First-principles data

When a slab model of the orthorhombic Pca21 HfO2 (100) surface (free-standing, 6 cation layers) (polar axis ∥ c, biaxial strain ε = +1.5%, uncapped) is calculated with r2SCAN+rVV10 (remark: not checked against measurements; it may have no barrier to the lower form; only metastable), the surface stress component parallel to the 5.09 Å lattice vector (positive = tensile) is 1.39 N/m, the diagonal component of the surface stress tensor perpendicular to the 5.09 Å lattice vector (tension taken as positive) is 1.19 N/m and the magnitude of the surface shear stress along the 5.09 Å cell edge is 6.03 N/m.